First-principles data

[PBEsol] BeZnSi2P4 (Ama2): density of states within about 0.4 eV of the Fermi energy = 0.080 states/eV per atom
[r2SCAN] ThFe2Ge2 (I4/mmm, No. 139): density of states within about 0.4 eV of the Fermi energy = 0.694 states/eV per atom
[PBEsol] TaNb3W4 (I4mm): heat of formation = -0.1 eV/atom
[LDA] Ti5Si3 (P63/mcm): density of states within about 0.4 eV of the Fermi energy = 0.726 states/eV per atom
[PBEsol+D3(BJ)] Cs2PbSbH (P21/m), (010) surface, 7.0 Å film: calculated Eg^dir = 0.959 eV
[HSE06] CaZnTeO5 (C2/c, No. 15), (110) facet, 10.1 Å film: calculated electronic band gap = 3.9 eV
[rSCAN] InAl3P2SbAs (Cm, No. 8) (remark: doubtful: it includes the strain energy of another functional's geometry): heat of formation = -0.5 eV/atom
[r2SCAN] Sr2AgGa (Amm2, No. 38): density of states within about 0.2 eV of the Fermi energy = 0.774 states/eV per atom, average band velocity magnitude at EF = 4.180 10⁵ m/s
[HSE06] CdSnSe2 (P-1, No. 2), neutral tin vacancy (V_Sn) (site 2 of 2), 24-atom cell, from the pure elements (remark: doubtful: it includes the strain energy of another functional's geometry): defect formation enthalpy ΔHf = 0.6 eV
[AM05] Ru5Ni3 (P3m1, No. 156), copper replacing ruthenium (Cu_Ru) (site 2 of 5), 5% Cu: density of states within about 0.4 eV of the Fermi energy = 1.282 states/eV per atom, spin polarization near the Fermi level = -2.91 %, maximum local spin moment = 0.098 Bohr magnetons
[rev-vdW-DF2] 4H-NbSe2, chlorine replacing selenium (Cl_Se) (site 1 of 4), 1 in 24: ΔE_sub = -1.0 eV
[HSE06] Cd2SeTe (I-42d), S substituting for Te, 1 in 8 (remark: doubtful): calculated largest gap near EF = 1.439 eV
[rMS-RPBEl] InSnSb (P3m1, No. 156), (11-20) facet, 6.4 Å film (remark: doubtful: it includes the strain energy of another functional's geometry): E_surf = 0.3 J/m²
[PBEsol] YAlGe (I4/mmm, No. 139), cadmium replacing aluminum (Cd_Al), 1 in 10: ΔE_sub = 0.3 eV
[PBEsol] Zn2Cd3STe4 (P1, No. 1): mean atomic volume = 30 Å^3/atom
[HSE06] Ni3Si4 (C2/m), (010) surface, 3.6 Å film: calculated electronic band gap = 0.0 eV
[r2SCAN] CaCd2 (P63/mmc), W substituting for Ca, 1 in 12: ΔE_sub = 5.3 eV
[r2SCAN] Mg2Cd2Se3Te (R3m, No. 160), (11-20) facet, 6.5 Å film: VBM depth below vacuum = 5.8 eV
[PBEsol] Ag3CuAl3 (I4mm, No. 107), cobalt replacing silver (Co_Ag) (next to 4 Ag, 5 Al and 4 Cu), 1 in 15: ΔE_sub = -0.4 eV
[BEEF-vdW] SrCa2Mg2Ga2 (R-3m) (remark: doubtful: it includes the strain energy of another functional's geometry): heat of formation = -0.3 eV/atom
[PBEsol] Ge2SSe (P3m1), neutral Se vacancy (site 3 of 3), 48-atom cell, from the pure elements: defect formation enthalpy ΔHf = 2.4 eV
[PBEsol] ZrTi3Fe4 (P4/mmm, No. 123), neutral iron on the titanium site (Fe_Ti) (site 3 of 3), 32-atom cell: mean outward relaxation of the nearest neighbours around the defect = 0.001 Å, maximum host-atom displacement Δr_max = 0.063 Å
[r2SCAN] marcasite-type RuN2, fluorine replacing nitrogen (F_N), 1 in 16: density of states within about 0.4 eV of the Fermi energy = 0.364 states/eV per atom
[r2SCAN] CaGeO3 perovskite (Pnma), S substituting for O (4-fold site), 1 in 24: ΔE_sub = 4.8 eV
[WC] HfTiGe2Se8 (I-4) (remark: doubtful: it includes the strain energy of another functional's geometry): mixing enthalpy with respect to I41/a HfGeSe4 and I41/a TiGeSe4 = 3.223 meV/atom
[PBEsol+DMFT] CoNi3Cu2 (P-3m1, No. 164), (0001) facet, 12.2 Å film: largest lasting magnetic moment of any d shell in the paramagnetic regime = 1.660 Bohr magnetons, maximum instantaneous local moment of a d shell = 1.858 Bohr magnetons
[PET-OMat-S (machine-learned potential)] Ca2Zn3Ge (Pmc21, No. 26): wavenumber of the lowest-lying optical phonon at the Brillouin zone centre (negative if imaginary) = 46.53 1/cm
[PBEsol] CsCl-type RuSi (Pm-3m), Cr substituting for Ru, 1 in 16: ΔE_sub = 1.0 eV
[PET-OMat-S (machine-learned potential)] K2MnHgCl6 (P-1), I substituting for Cl (site 2 of 3), 1 in 18 (remark: not the ground state): ΔE_sub = 0.8 eV
[mTASK] 2H-WSe2 (P63/mmc), Co substituting for W, 1 in 8: total spin moment ms of the cell = 2.994 Bohr magnetons, maximum local spin moment = 2.052 Bohr magnetons
[SG4] Rb2CdO2 (Pbcn, No. 60), (001) facet, 12.6 Å film: VBM depth below vacuum = 2.8 eV
[HSE06] Ag2CuSnSe4 (I-42m, No. 121), neutral copper on the silver site (Cu_Ag), 32-atom cell, from the pure elements (remark: doubtful: it includes the strain energy of another functional's geometry): defect formation enthalpy ΔHf = -0.3 eV